{"compound": "Sm8Sr2S9F10", "space_group": "I4/mmm", "method": "r2SCAN meta-GGA", "remark": "4f moments left out", "net magnetic moment μ [Bohr magnetons per atom]": 0.0}
{"compound": "rutile ZnF2", "space_group": "P42/mnm", "method": "r2SCAN meta-GGA", "net magnetic moment μ [Bohr magnetons per atom]": 0.0}
{"compound": "Pd8Ra3", "space_group": "P-4m2", "method": "r2SCAN meta-GGA", "net magnetic moment μ [Bohr magnetons per atom]": 0.0}
{"compound": "BaCCl", "space_group": "C2/m", "method": "r2SCAN meta-GGA", "net magnetic moment μ [Bohr magnetons per atom]": 0.0}
{"compound": "ThRhSb", "space_group": "F-43m", "method": "r²SCAN+rVV10", "net magnetic moment μ [Bohr magnetons per atom]": 0.0}
{"compound": "RhTeCl", "space_group": "C2/m", "method": "r²SCAN+rVV10", "net magnetic moment μ [Bohr magnetons per atom]": 0.0}
{"compound": "Zr5Mg2C4N2", "space_group": "P-3m1", "method": "r2SCAN meta-GGA", "net magnetic moment μ [Bohr magnetons per atom]": 0.0}
{"compound": "NiAs-type NbS", "space_group": "P63/mmc", "method": "GGA-PBE", "net magnetic moment μ [Bohr magnetons per atom]": 0.0}
{"compound": "CuYSe2", "space_group": "P2/m", "method": "r²SCAN+rVV10", "net magnetic moment μ [Bohr magnetons per atom]": 0.0}
{"compound": "CsIr2Si2", "space_group": "I4/mmm", "method": "r2SCAN meta-GGA", "net magnetic moment μ [Bohr magnetons per atom]": 0.0}
{"compound": "AuPt7RhOs", "space_group": "Pm", "method": "r2SCAN meta-GGA", "net magnetic moment μ [Bohr magnetons per atom]": 0.3}
{"compound": "Zr4RbN5", "space_group": "P63mc", "method": "r²SCAN+rVV10", "net magnetic moment μ [Bohr magnetons per atom]": 0.0}
{"compound": "ScBiGeTe4", "space_group": "Cm", "method": "r²SCAN+rVV10", "net magnetic moment μ [Bohr magnetons per atom]": 0.0}
{"compound": "Zr2PrF11", "space_group": "Ibam", "method": "r2SCAN meta-GGA", "remark": "4f moments left out", "net magnetic moment μ [Bohr magnetons per atom]": 0.0}
{"compound": "Pd2LaGe2", "space_group": "I4/mmm", "method": "r2SCAN meta-GGA", "net magnetic moment μ [Bohr magnetons per atom]": 0.0}
{"compound": "In2Hf2Nb2N3", "space_group": "R-3m", "method": "r2SCAN meta-GGA", "net magnetic moment μ [Bohr magnetons per atom]": 0.0}